Calculated properties

| formula | space group | case | functional | remark | result |
|---|---|---|---|---|---|
| Ruddlesden-Popper Sr2HfO4 | I4/mmm | interstitial H | DD-RSH-CAM | The perfect crystal gains by a distortion that a defect or a carrier set off in another calculation, so it is probably unstable at 0 K, and these numbers are for the undistorted form | (+/−) thermodynamic transition level above the valence band edge 4.26 eV; (+/−) thermodynamic transition level below the conduction band edge 2.45 eV |
| NdMnGeH | P4/nmm | - | r2SCAN meta-GGA | - | d_NN(Nd–H) 2.39 Å; d_NN(Mn–Ge) 2.56 Å |
| trigonal SnB2O3F2 | P31m | antisite oxygen on the fluorine sublattice | r2SCAN+rVV10 with HSE06 band edges | - | ZPL energy for electron capture by the 0 charge state 4.74 eV; lattice reorganization energy λ (e⁻ capture, initial q = 0) 1.14 eV; average phonon energy for electron capture in charge state 0 74 meV; classical NMP barrier (e⁻ capture, initial charge state 0) 2.87 eV; PL band maximum ħω_max for radiative capture of a CBM electron in charge state 0 3.61 eV; emission linewidth at 300 K for electron capture by the 0 charge state 0.72 eV |
| orthorhombic TiSnS3 (001) | Pnma | top layer S, then Sn, from the bulk band edges | r2SCAN+rVV10 | - | ionization energy 5.31 eV |
| θ-Al2O3 | C2/m | complex of magnesium substituting for aluminum and an aluminum vacancy | HSE06 hybrid DFT | Mg_Al–v_Al(-3) may not be converged; Mg_Al–v_Al(-4) may not be converged; Mg_Al–v_Al can rearrange into a lower defect | (3−/4−) thermodynamic transition level above the valence band edge 2.77 eV; (3−/4−) thermodynamic transition level below the conduction band edge 3.80 eV |
| Cd2OS | I-42d | (001) surface, ending in half a plane of Cd over OS, from the bulk band edges | HSE06 hybrid DFT | - | E_vac − E_CBM 4.74 eV |
| TeO2 | Fdd2 | neutral O vacancy, O-rich | r2SCAN meta-GGA | - | formation enthalpy 2.69 eV |
| hexagonal perovskite Ba3MgIr2O9 | - | - | r2SCAN meta-GGA | - | ΔE_f -2.15 eV per atom |
| monoclinic HfZrO4 | Pc | complex of lanthanum substituting for zirconium and tantalum substituting for hafnium, ordered alloy | PBE0 | some electrons of La_Zr–Ta_Hf(-4) may be the host's own | metastable (3−/4−) thermodynamic transition level above the valence band edge 5.53 eV |
| shandite-type Rh3In2S2 (0001) | - | top layer In, then S and, on the other side, top layer S, then Rh3In | r2SCAN meta-GGA | - | average surface energy 0.78 J/m²; mean direction-averaged surface stress (tensile positive) 0.9 N/m |
| Ag2Nb4O11 | R-3c | (01-12) surface, ending in 0.5 O (out of AgO) over half a plane of NbO, AgO0.5 (out of AgO) and O, from the bulk band edges | r2SCAN meta-GGA | - | E_vac − E_CBM 5.38 eV |
| cubic CsNi2F6 | Fd-3m | - | r2SCAN meta-GGA | - | m(Ni) 1.35 μ_B; m(F) 0.03 μ_B |
| tetragonal CaGa2Se4 | I422 | silicon substituting for gallium, at the allowed chemical potentials that minimize its formation energy | r2SCAN+rVV10 with HSE06 band edges | further charges may be stable | formation energy with the Fermi level at midgap 0.18 eV |
| baryte (BaSO4) | - | (100) surface plane, top layer O (out of 3 O), then S, 2 O (out of 3 O), BaO, BaO and 3 O, from the bulk band edges | HSE06 hybrid DFT | - | E_vac − E_CBM 1.44 eV |
| orthorhombic Sr2Bi3 (100) | Pnna | top layer Bi, then 2 Sr | r2SCAN+rVV10 | - | work function Φ 3.62 eV |
| hexagonal YAl3C3 (0001) | P6_3/mmc | top layer half a plane of Y, then C, from the bulk band edges | HSE06 hybrid DFT | - | E_vac − E_CBM 1.32 eV |
| orthorhombic Sr2VO4Cl (100) | Pbcm | top layer Cl, then Sr, from the bulk band edges | r2SCAN meta-GGA | - | E_vac − E_CBM 2.83 eV |
| monoclinic BaBi2B4O10 | P2_1/c | boron vacancy, reduced coordinates (0.2, 0.13, 0.66), position 4e | r2SCAN with HSE06 band edges | further charges may be stable | unpaired-spin count for q = +3 0.00; unpaired-spin count for q = +2 1; unpaired-spin count for q = +1 0.00; unpaired-spin count for q = -1 0.00; unpaired-spin count for q = -3 0.00 |
| tetragonal CdZnSe2 | I-42d | fluorine substituting for selenium | r2SCAN+rVV10 with HSE06 band edges | - | (+/−) thermodynamic transition level above the valence band edge 1.58 eV; (+/−) thermodynamic transition level below the conduction band edge 0.32 eV |
| monoclinic Na(CH4ON2)Cl·H2O (20-1) | C2 | top layer H, then HCl, from the bulk band edges | HSE06 hybrid DFT | - | ionization energy 7.71 eV |
| tetragonal Sc3ZrCu4 (001) | P4/mmm | top layer Sc, then Cu, Sc, Cu and Zr | r2SCAN meta-GGA | - | work function Φ 3.43 eV |
| orthorhombic Ca3B2N4 | Pnnm | oxygen substituting for nitrogen, 4g (0.44, 0.73, 0), in the defect's most favourable growth limit | r2SCAN with HSE06 band edges | further charges may be stable | formation energy at the VBM for charge state +1 -1.19 eV; formation energy at the VBM for charge state -1 5.12 eV |
| UCu4Al8 | I4/mmm | (101) surface, ending in Al over Cu2Al2 | r2SCAN meta-GGA | - | work function Φ 4.34 eV |
| Cs2LiScCl6 | R-3m | O on Cl's site, site 18h at 0.16 0.84 0.04 | r2SCAN+rVV10 with HSE06 band edges | - | unpaired-spin count for q = +1 0.00; unpaired-spin count for q = 0 1; unpaired-spin count for q = -1 0.00 |